Within r²SCAN+rVV10, LiPrBr$_{2}$ [P6$_{3}$/mmc, hexagonal] is found to have a volumetric mass density of 5.30 g/cc, a signed distance to the hull of all other phases (positive above) of 48 meV per atom and a total density of states (TDOS) at E$_{F}$ of 0.14 per eV per atom.
SrSiF$_{6}$ [R$\bar{3}$m, rhombohedral] was studied in r²SCAN+rVV10, where its volumetric mass density equals 4.18 g/cc, its signed distance to the hull of all other phases (positive above) equals -131 meV per atom and its cohesive energy E$_{c}$ equals 5.37 eV atom⁻¹.
Within r²SCAN+rVV10, ordered LiBr$_{1.5}$Cl$_{0.5}$O$_{2}$ [Cm, monoclinic] is found to have a volumetric mass density of 2.92 g/cc and a cohesive energy E$_{c}$ of 2.63 eV atom⁻¹.
Cd$_{2}$B$_{5}$O$_{9}$At·H$_{2}$O [P1, triclinic] was studied in DFT-r2SCAN, where its volumetric mass density equals 5.02 g/cc.
NiCuSb [P4/nmm, tetragonal] was studied in DFT-r2SCAN, where its volumetric mass density equals 8.79 g/cc, its cohesive energy E$_{c}$ equals 3.79 eV atom⁻¹ and its total density of states (TDOS) at E$_{F}$ equals 0.542 per eV per atom.
CuBe$_{2}$AlTe$_{4}$ [I$\bar{4}$, tetragonal] was studied in r²SCAN+rVV10, where its volumetric mass density equals 5.22 g/cc, its signed distance to the hull of all other phases (positive above) equals 11 meV per atom and its cohesive energy E$_{c}$ equals 3.63 eV atom⁻¹.
ε-Cu$_{3}$Sb [Pmmn, orthorhombic] was studied in DFT-r2SCAN, where its volumetric mass density equals 8.90 g/cc, its signed distance to the hull of all other phases (positive above) equals 101 meV per atom, its cohesive energy E$_{c}$ equals 3.46 eV atom⁻¹ and its total density of states (TDOS) at E$_{F}$ equals 0.25 per eV per atom.
Ba$_{2}$AcN$_{2}$ [P$\bar{3}$m1, trigonal] was studied in r²SCAN+rVV10, where its volumetric mass density equals 6.11 g/cc, its signed distance to the hull of all other phases (positive above) equals -1 meV per atom, its cohesive energy E$_{c}$ equals 4.50 eV atom⁻¹ and its total density of states (TDOS) at E$_{F}$ equals 0.42 per eV per atom.
Within DFT-r2SCAN, CsGaSiO$_{4}$ [Pna2$_{1}$, orthorhombic] is found to have a volumetric mass density of 4.15 g/cc, a signed distance to the hull of all other phases (positive above) of -31 meV per atom and a cohesive energy E$_{c}$ of 5.36 eV atom⁻¹.
Within DFT-r2SCAN, CsTlF$_{3}$ [R$\bar{3}$, rhombohedral] is found to have a volumetric mass density of 6.00 g/cc, a signed distance to the hull of all other phases (positive above) of -6 meV per atom and a cohesive energy E$_{c}$ of 3.53 eV atom⁻¹.
NaZrS2 [P63/mmc] was studied in DFT-PBE, where its volumetric mass density equals 3.66 g/cc, its signed distance to the hull of all other phases (positive above) equals 15 meV per atom, its cohesive energy E$_{c}$ equals 4.86 eV atom⁻¹ and its total density of states (TDOS) at E$_{F}$ equals 0.40 per eV per atom.
Within DFT-r2SCAN, LiBa(CO$_{3}$)F [P$\bar{6}$, hexagonal] is found to have a volumetric mass density of 4.07 g/cc, a signed distance to the hull of all other phases (positive above) of 44 meV per atom and a cohesive energy E$_{c}$ of 5.56 eV atom⁻¹.
KMnSe2 [I-4m2] was studied in DFT-r2SCAN, where its volumetric mass density equals 3.92 g/cc, its signed distance to the hull of all other phases (positive above) equals 115 meV per atom, its cohesive energy E$_{c}$ equals 3.26 eV atom⁻¹ and its total density of states (TDOS) at E$_{F}$ equals 0.40 per eV per atom.
Within DFT-r2SCAN, Cs$_{2}$PdHgH$_{6}$ [I4/mmm, tetragonal] is found to have a volumetric mass density of 5.34 g/cc, a signed distance to the hull of all other phases (positive above) of 70 meV per atom and a cohesive energy E$_{c}$ of 2.19 eV atom⁻¹.
Rb$_{8}$CdBr$_{10}$F$_{40}$ [I422, tetragonal] was studied in r²SCAN+rVV10, where its volumetric mass density equals 3.63 g/cc, its signed distance to the hull of all other phases (positive above) equals 16 meV per atom and its cohesive energy E$_{c}$ equals 2.68 eV atom⁻¹.
LuSCl [Pmmn, orthorhombic] was studied in r²SCAN+D4, where its volumetric mass density equals 5.25 g/cc.